crystal  space group  system  theory  remark  result
rhenium  P6<sub>3</sub>/mmc, hexagonal  vacancy-assisted Os migration, replacing rhenium, with a rhenium-site vacancy as its partner  PBEsol on r2SCAN geometries  the same calculation in r2SCAN missed its lab check on differences between solutes  Q with thermal equilibrium vacancies 5.78 eV; Q at fixed vacancy concentration 2.28 eV
gas-phase dissociative ionization e⁻ + Ni(CO)2(NCMe) → Ni(CO)2 + MeCN⁺ + 2 e⁻  -  NCMe: acetonitrile  B2GP-PLYP-D3(BJ)//ωB97X-D3(BJ)  not checked against measurements  thermodynamic threshold energy at 0 K 13.20 eV
a-In–Ga–Zn–O with cation ratio In:Ga:Zn = 2:1:3  -  O atom (bonded to 1 Ga and 2 Zn; 3.19 Å from the defect) at an O vacancy (charge 0; the missing O was bonded to 2 In and 2 Zn; nearest metals In at 1.6 Å, Zn at 1.8 Å, In at 2.3 Å, Zn at 2.5 Å and Zn at 3.4 Å)  LAK on r2SCAN geometries  such values missed their lab check; a learned potential made the glass  C_Q(¹⁷O) 5.32 MHz
rutile SnO2  P42/mnm  Mo on Sn's site, charge +1, spin 1/2, about D2h symmetry, nucleus: O with 1 Mo at 1.99 Å and 2 Sn at 2.10 to 2.11 Å, 1.99 Å from the atom with the most spin, mean of 4 alike  HSE06  -  site-projected net spin of p character (PAW sphere) -0.006 electrons
H interstitial in an amorphous In-Si mixed oxide (In:Si = 14:1 by moles of metal)  -  152-atom cell, configuration 5  r2SCAN  a learned potential made the glass; not checked against measurements; the RPA puts such levels lower in energy; the trap may ionise in a larger cell  (+1/-1) charge transition level below the conduction band minimum, between the most stable site of each charge state -1.14 eV
reaction Ru(C6H6)(chd)* → Ru(chd)* + C6H6* on Ru(10-15) precovered with 5.9 CO per nm²  -  1.69 nm² cell, chd: 1,3-cyclohexadiene  harmonic transition-state theory on rev-vdW-DF2  this method missed its lab check on clean surfaces' barriers; an adsorbate's ring lies on the surface, and has nearly left its metal; the barrier may be too high, as the path starts above the reactants' lowest state; may be too fast, as any rise to the separated fragments isn't counted  log₁₀ of the forward rate constant k<sub>f</sub> (s⁻¹) at 200 °C 7.4; log₁₀ of the forward rate constant k<sub>f</sub> (s⁻¹) at 300 °C 8.4; log₁₀ of the forward rate constant k<sub>f</sub> (s⁻¹) at 400 °C 9.1
gaseous TeH(hmds)  -  name: (bis(trimethylsilyl)amido)hydridotellurium  ωB97M-V//ωB97X-D3(BJ)  -  Te 5p contribution to the orbital from which the electron is removed in vertical ionisation 92 %; RMS radius of the vertically ionized orbital 1.8 Å
AlH3(N(CH3)3) adsorbed on Al-terminated Al3Ta(110) precovered with 7.2 Cl per nm²  -  A = 1.4 nm²  rev-vdW-DF2  this method missed its lab check on clean surfaces; the surface itself rearranges; an adsorbed state may be short-lived; the layer has a lower arrangement that the search missed; may include a further rebuilding of the surface  adsorbate binding energy (negative = attractive) -1.60 eV
tungsten carbide  P-6m2, hexagonal  WC-type, [0001] tension under a constant hydrostatic pressure of 4 GPa, other stress components relaxed, stress and strain relative to the hydrostatic state  r2SCAN  past the first instability in r2SCAN  true tensile stress σ at ε = 30% 115.2 GPa; true tensile stress σ at ε = 32.5% 113.7 GPa; true tensile stress σ at ε = 35% 110.7 GPa
interstitial H in a non-crystalline In-W-Zn mixed oxide (In:W:Zn = 3:1:2 by moles of metal)  -  realization no. 3 of the 155-atom cell, electron chemical potential at the CBM, atomic reference ½H<sub>2</sub>  HSE06 (relaxed in HSE06)  a learned potential made the glass; not checked against measurements  ΔE<sub>f</sub> of the most stable configuration among the sites, q = +1 -0.77 eV; lowest formation energy over sites at charge -1, considering only hydride configurations at -1 0.15 eV
the reaction Mo(PhMe)2* → Mo(PhMe)* + PhMe* on Mo(110) precovered with 1.1 PhMe per nm²  -  1.75 nm² cell  optB88-vdW//rev-vdW-DF2  the same calculation in rev-vdW-DF2 missed its lab check on clean surfaces' barriers; the barrier may be far too high, as the path may not begin at the reactant's lowest pose; the path may rise further; any barrier to entering the layer is left out; only an estimate, as no saddle converged  apparent activation barrier, referenced to the gas-phase reactant -0.61 eV
reaction Al(C2H5)(Cp)* → Al(Cp)* + C2H5* on Al/Ru-terminated RuAl(110)  -  -  optB88-vdW//rev-vdW-DF2  this method puts whole depositions too far uphill; an adsorbate's ring lies on the surface, and has nearly left its metal  reaction energy with each species adsorbed separately 0.34 eV
amorphous In-Ga-Zn oxide (In:Ga:Zn = 1:4:1)  -  Ga atom (bonded to 5 O at 1.84 to 2.11 Å), defect-free, quenched sample 6  LAK on r2SCAN geometries  such values missed their lab check; a learned potential made the glass  ⁷¹Ga quadrupole coupling C_Q (eQV_zz/h) 20.2 MHz
vacant O site near the boundary between non-crystalline Al<sub>2</sub>O<sub>3</sub> and non-crystalline SiO<sub>2</sub>  -  0.9 Å into the amorphous SiO2 from interface 1, total charge 0, reaction: Si-Si + HF → Si-F + H-Si  HSE06  one path at one site in one model; not checked against measurements  E<sub>a</sub> (forward) 1.94 eV; reverse barrier 1.85 eV; reaction energy, ΔE 0.08 eV
As dangling bond (backed by two Ga) with added SH near the interface of Al2O3 on As-terminated GaAs(001)  -  depth 0.7 Å in the GaAs, upper As-terminated (001) face against Al<sub>2</sub>O<sub>3</sub>, interface 1  HSE06  one site in one model; shallow levels aren't counted; a lower structure may be missing; the passivant doesn't stay bonded at the defect; the defect moves or rebonds away from this site  sole stable charge state within the GaAs band gap 0.00 e
SiH3SiH2SiH2 adsorbed on Si-terminated tetragonal WSi2(112) precovered with 14.5 Si per nm²  -  1.24 nm² cell  rev-vdW-DF2  an adsorbed state may be short-lived; the search may have missed a lower arrangement of the layer  q<sub>ads</sub> (Bader) 0.03 e; ΔΦ (after minus before adsorption) -0.19 eV; highest unscaled harmonic adsorbate frequency ω<sub>max</sub> 2156 1/cm
monoclinic HfO2  P21/c  Si on Hf's site next to interstitial Cu, charge 0, C1 symmetry, local vibrational mode: the highest of 2  RPBE at r2SCAN's lattice  its lab check passed, but had no case like this  ν<sub>harm</sub> 922 1/cm
a single Nb adatom on Rh(111)  -  -  transition-state theory on r2SCAN+rVV10 with PBEsol's prefactor  this method missed its lab check on barriers; the slab's magnetism may be an artefact  rate constant k<sub>hop</sub>(25 °C) per path, easiest direction 800000 s⁻¹; rate constant k<sub>hop</sub>(100 °C) per path, easiest direction 1.7e+07 s⁻¹; rate constant k<sub>hop</sub>(250 °C) per path, easiest direction 5.2e+08 s⁻¹; rate constant k<sub>hop</sub>(400 °C) per path, easiest direction 3.6e+09 s⁻¹
3C-SiC  F-43m  La on Si's site, charge -1  HSE06 (partly with r2SCAN force constants) + T-matrix  not checked against measurements; the defect's scattering is probably a little low; a charged defect's resonance can depend on the cell's size; from a small supercell, whose images affect the defect strongly  lowest frequency of resonant phonon scattering, identified from phase shifts, sharp or broad 3.1 THz
(2×2) phase of fcc-site O on Ir(111) at 1/4 ML coverage  -  intact adsorbed SnCl4, surface coverage 0.98 nm⁻²  r2SCAN on r2SCAN+rVV10 geometries  at best metastable, as a reacted form is lower  WF after adsorption 6.32 eV
Mg substituting for Ni at the Σ5 (310)[001] symmetric tilt grain boundary in fluorite NiSi2  -  substituting for Ni 0.2 Å from the boundary plane, one solute atom per 0.92 nm²  r2SCAN  not checked against measurements  impurity segregation energy with respect to a substitutional lattice site in bulk NiSi<sub>2</sub> (negative if bound) -3.05 eV
α-cristobalite SiO<sub>2</sub>(101) slab bearing 4.9 single silanols (≡Si-OH) per square nanometer of surface  -  band of the antisymmetric deformation of CH3 bonded to Hf (2 modes per cell) at the reacting site after the step O-H* + HfCp2Me2 → O-Hf(C5H5)2Me* + CH4, simulation cell of 1.6 nm²  rev-vdW-DF2  not checked against measurements; the product may have lower forms  infrared intensity per cell for polarization perpendicular to the surface 2.6 km/mol
non-crystalline In-Zn oxide of metal composition In:Zn = 2:1  -  In atom (neighbours O at 2.08, 2.08, 2.16 and 2.29 Å; H at 1.81 Å; nearest metal In at 2.99 Å; 1.81 Å from the defect) at an O vacancy with one H 2.7 Å away (charge 0; as H on metal; the missing O was bonded to 3 In; the metals nearest to the vacant site are In at 1.7 Å, Zn at 2.4 Å, In at 2.5 Å, Zn at 2.5 Å and Zn at 3.2 Å)  LAK on r2SCAN geometries  not checked against measurements; a learned potential made the glass; the structure isn't a minimum in HSE06; it may ionize in a larger cell; the isotropic part lacks core polarization; this form is never the stable one in HSE06  isotropic ¹¹⁵In HFCC -167 MHz; ¹¹⁵In hyperfine coupling tensor principal component (smallest in magnitude) -148 MHz; middle eigenvalue of the In-115 hyperfine matrix (ordered by magnitude) -174 MHz; ¹¹⁵In A-tensor principal value (largest by absolute value) -179 MHz
α-Al2O3  R-3c  Ca on Al's site next to a vacancy of Al, charge -3, spin 1/2, about C1 symmetry, nucleus: O with 2 Al at 1.79 to 1.83 Å and 1 Ca at 2.07 Å, with the most spin  r2SCAN on HSE06 geometries  -  C<sub>Q</sub>(¹⁷O) -11.3 MHz; local spin population from Voronoi analysis 0.617 electrons
amorphous Ru<sub>50</sub>Zr<sub>50</sub> with one added V atom  -  initial guess: largest voids, structure relaxed, mean across sites  RPBE on r2SCAN geometries  not checked against measurements; a learned potential made the glass; some hops end in hardly any well  transition-state solution energy for the easiest hop, relative to bulk vanadium 1.32 eV
molybdenum mononitride  Pnma, orthorhombic  interstitial F (F<sub>i</sub>) diffusion, F at the maximum of the energy profile for [010] diffusion, with 2 Mo and 2 N as neighbors  r2SCAN  -  net Bader charge of fluorine -0.73 e; QTAIM atomic basin volume of F 7.3 Å3
an O vacancy with added F near the interface of Al2O3 on As-terminated In0.5Ga0.5As(001)  -  1.8 Å into the amorphous Al2O3 from interface 1, the upper As-terminated (001) face of In0.5Ga0.5As against Al2O3  HISS  one site in one model; the same calculation in HSE06 missed its lab check  ε(+1/-1) − E<sub>VBM</sub>, In<sub>0.5</sub>Ga<sub>0.5</sub>As 0.64 eV
V_Si near the polar-face nitrided SiO<sub>2</sub>–4H-SiC interface  -  6.4 Å into the 4H-SiC from interface 2, the C face, (000-1), of 4H-SiC against nitrided SiO2, at a site bonded to 4 C  TASK  one site in one model; shallow levels aren't counted; the defect moves or rebonds away from this site  q(E<sub>F</sub> = E<sub>VBM</sub>), 4H-SiC 2 e; stable charge state at the CBM of 4H-SiC -4 e
Ni(EtCp)2/SiHCl<sub>3</sub>/H<sub>2</sub> thermal ALD of NiSi on Ni/Si-terminated NiSi(111)  -  doses: 10 Pa for 2 s then 100 Pa for 10 s then 100 Pa for 10 s, with 5 s purges  a mean-field microkinetic model on rev-vdW-DF2 (worse than guessing on published processes)  this model missed its lab check; growth from the precursor alone may be false; the model has no sink for the precursor's carbon, so any that stays limits growth; no growth of NiSi; that may be false, as this functional puts deposition too far uphill  net areal density of Ni atoms added per cycle at 100 °C 0.0062 atoms/nm²; net areal density of Si atoms added per cycle at 100 °C 0.00 atoms/nm²
an extra Mo atom in amorphous GeSe  -  charge +2, Fermi level at mid-gap, mean over cells' lowest sites  r2SCAN  not checked against measurements; a learned potential made the glass  solution energy relative to bulk Mo 0.71 eV; solution energy with a gas-phase Mo atom as reference -4.91 eV
amorphous Ta3N5  -  one N2 molecule, at one cell's lowest site, centred 2.44 Å from the nearest atom of the undisturbed glass, closest contact N to Ta 2.23 Å, at rest  r2SCAN+rVV10  a learned potential made the glass; bonds of the glass change; for the intact gas, which may also react with the glass  net charge of the molecule from Bader analysis -0.28 e; intramolecular bond length 1.120 Å; displacement of the most displaced atom of the amorphous host 0.61 Å; glass-network distortion energy ΔE<sub>dist</sub> 0.69 eV
Sr and Si co-doped wurtzite GaN (25% and 25% of cation sites, respectively)  -  zero pressure, one Ga<sub>24</sub>Sr<sub>12</sub>Si<sub>12</sub>N<sub>48</sub> SQS  HSE06  not checked against measurements  a-axis lattice constant 3.348 Å; lattice constant c 5.278 Å